Calculated properties

Q: What does DFT-PBE give for the (11-20) facet of WSiC2 (P63mc) (thickness t = 7.8 Å)?
A: The mean distance to the closest neighbouring atom is 1.902 Å, the height difference between the highest and lowest nuclei in the film is 6.423 Å and the minimum nearest-neighbour distance is 1.810 Å.

Q: What does DFT-PBE give for the (100) facet of ordered PdGe0.5Si0.5 (Pmn21) (thickness t = 8.7 Å)?
A: The mean distance to the closest neighbouring atom is 2.450 Å, the height difference between the highest and lowest nuclei in the film is 6.992 Å and the minimum nearest-neighbour distance is 2.375 Å.